We ran GGA-PBE on V5Pt [P-3m1] and found that its mean atomic volume is 13.7 A^3/atom. We ran r²SCAN on zinc-blende beryllium polonide [F-43m, cubic] and found that its mean atomic volume is 25.3 A^3/atom.